First-principles data

Calculations on orthorhombic La2GaSb (space group Cmcm, orthorhombic) with r2SCAN+rVV10 yield an elastic tensor component C44 of 18.3 GPa, an elastic tensor component C55 of 62.6 GPa and an elastic tensor component C66 of 19.9 GPa.
With r2SCAN+rVV10, we obtain for C12H24CuN10O8 (space group P-1) an elastic tensor component C45 of 0.6 GPa, an elastic tensor component C46 of 0.3 GPa and an elastic tensor component C56 of 0.2 GPa.
Calculations on monoclinic Sb2(SO4)3 (space group P2_1/c, monoclinic) with r2SCAN meta-GGA yield an elastic tensor component C46 of 3.1 GPa.
With r2SCAN meta-GGA, we obtain for rhombohedral Eu3Pd2 (space group R-3, rhombohedral) an elastic tensor component C15 of -0.5 GPa.
Calculations on triclinic V3W3Mo (space group P-1, triclinic) with r2SCAN meta-GGA yield an elastic tensor component C11 of 382 GPa, an elastic tensor component C12 of 185 GPa, an elastic tensor component C13 of 199 GPa, an elastic tensor component C22 of 377 GPa, an elastic tensor component C23 of 215 GPa and an elastic tensor component C33 of 363 GPa.
Calculations on CaZn3Al2 (space group Cmcm) with r2SCAN meta-GGA yield an elastic tensor component C11 of 105 GPa, an elastic tensor component C12 of 46.8 GPa, an elastic tensor component C13 of 45.2 GPa, an elastic tensor component C22 of 94.6 GPa, an elastic tensor component C23 of 48.7 GPa and an elastic tensor component C33 of 106 GPa.
Calculations on rhombohedral ZnAlAsSe (space group R3m, rhombohedral) with r2SCAN meta-GGA yield an elastic tensor component C11 of 127 GPa, an elastic tensor component C12 of 44.5 GPa, an elastic tensor component C13 of 36.7 GPa, an elastic tensor component C33 of 137 GPa, an elastic tensor component C44 of 32.9 GPa and an elastic tensor component C14 of -11.8 GPa.
With r2SCAN meta-GGA, we obtain for tetragonal Mn2Co2Ir2GaSi (space group P-4m2, tetragonal) an elastic tensor component C11 of 376 GPa, an elastic tensor component C12 of 109 GPa, an elastic tensor component C13 of 184 GPa, an elastic tensor component C33 of 291 GPa, an elastic tensor component C44 of 133 GPa and an elastic tensor component C66 of 58.3 GPa.
Calculations on Ti5Te8 (space group C2/m) with r2SCAN+rVV10 yield an elastic tensor component C46 of -8.1 GPa.
Calculations on rhombohedral AuIrS2 (space group R-3m, rhombohedral) with r2SCAN meta-GGA yield an elastic tensor component C11 of 180 GPa, an elastic tensor component C12 of 72.9 GPa, an elastic tensor component C13 of 97.1 GPa, an elastic tensor component C33 of 336 GPa, an elastic tensor component C44 of 20.7 GPa and an elastic tensor component C14 of -3.1 GPa.
With r2SCAN meta-GGA, we obtain for C14 HfFe2 (space group P6_3/mmc, hexagonal) an elastic tensor component C11 of 287 GPa, an elastic tensor component C12 of 85.6 GPa, an elastic tensor component C13 of 81.4 GPa, an elastic tensor component C33 of 275 GPa and an elastic tensor component C44 of 80.3 GPa.
Calculations on orthorhombic Y2Zn2Sn (space group Cmmm, orthorhombic) with r2SCAN meta-GGA yield an elastic tensor component C44 of 39.8 GPa, an elastic tensor component C55 of 44.1 GPa and an elastic tensor component C66 of 47.3 GPa.
Calculations on orthorhombic BaAg2AlSe4 (space group I222, orthorhombic) with r2SCAN+rVV10 yield an elastic tensor component C11 of 100 GPa, an elastic tensor component C12 of 50.5 GPa, an elastic tensor component C13 of 31.6 GPa, an elastic tensor component C22 of 79.8 GPa, an elastic tensor component C23 of 27.6 GPa and an elastic tensor component C33 of 60.6 GPa.
With r2SCAN meta-GGA, we obtain for orthorhombic MgGaF5 (space group C222_1, orthorhombic) an elastic tensor component C11 of 126 GPa, an elastic tensor component C12 of 52.6 GPa, an elastic tensor component C13 of 66.0 GPa, an elastic tensor component C22 of 155 GPa, an elastic tensor component C23 of 70.3 GPa and an elastic tensor component C33 of 150 GPa.
Calculations on tetragonal HfTiFe2Ir2Ga2 (space group P-4m2, tetragonal) with r2SCAN meta-GGA yield an elastic tensor component C11 of 391 GPa, an elastic tensor component C12 of 125 GPa, an elastic tensor component C13 of 156 GPa, an elastic tensor component C33 of 363 GPa, an elastic tensor component C44 of 134 GPa and an elastic tensor component C66 of 106 GPa.
Calculations on monoclinic BaIn11Ga (space group C2/m, monoclinic) with r2SCAN meta-GGA yield an elastic tensor component C46 of -0.7 GPa.
Calculations on monoclinic La8Zn2Ge (space group C2/m, monoclinic) with r2SCAN meta-GGA yield an elastic tensor component C44 of 20.7 GPa, an elastic tensor component C55 of 6.4 GPa, an elastic tensor component C66 of 14.5 GPa, an elastic tensor component C15 of -3.9 GPa, an elastic tensor component C25 of -3.8 GPa and an elastic tensor component C35 of 1.4 GPa.
Calculations on monoclinic Sr2Mn2SnO8 (space group C2/m, monoclinic) with r2SCAN+U yield an elastic tensor component C11 of 185 GPa, an elastic tensor component C12 of 62.3 GPa, an elastic tensor component C13 of 102 GPa, an elastic tensor component C22 of 208 GPa, an elastic tensor component C23 of 98.9 GPa and an elastic tensor component C33 of 256 GPa.
With r2SCAN+rVV10, we obtain for monoclinic Sn4AsTeSe2 (space group P2/m, monoclinic) an elastic tensor component C46 of 18.1 GPa.
Calculations on monoclinic Sc2Co2Ga3 (space group C2/m, monoclinic) with r2SCAN meta-GGA yield an elastic tensor component C46 of -2.2 GPa.
With r2SCAN+rVV10, we obtain for tetragonal BaIrGa (space group P4/nmm, tetragonal) an elastic tensor component C11 of 117 GPa, an elastic tensor component C12 of 32.5 GPa, an elastic tensor component C13 of 15.8 GPa, an elastic tensor component C33 of 27.1 GPa, an elastic tensor component C44 of 11.0 GPa and an elastic tensor component C66 of 45.6 GPa.
With r2SCAN+rVV10, we obtain for orthorhombic La3ScSe4 (space group Cmmm, orthorhombic) an elastic tensor component C11 of 122 GPa, an elastic tensor component C12 of 23.7 GPa, an elastic tensor component C13 of 89.3 GPa, an elastic tensor component C22 of 190 GPa, an elastic tensor component C23 of 20.3 GPa and an elastic tensor component C33 of 121 GPa.
With r2SCAN meta-GGA, we obtain for cubic Y4AgGa12 (space group Im-3m, cubic) an elastic tensor component C11 of 134 GPa, an elastic tensor component C12 of 53.6 GPa and an elastic tensor component C44 of 52.8 GPa.
Calculations on monoclinic CuAu2Sn4 (space group C2/m, monoclinic) with r2SCAN meta-GGA yield an elastic tensor component C11 of 121 GPa, an elastic tensor component C12 of 58.7 GPa, an elastic tensor component C13 of 38.0 GPa, an elastic tensor component C22 of 103 GPa, an elastic tensor component C23 of 51.4 GPa and an elastic tensor component C33 of 147 GPa.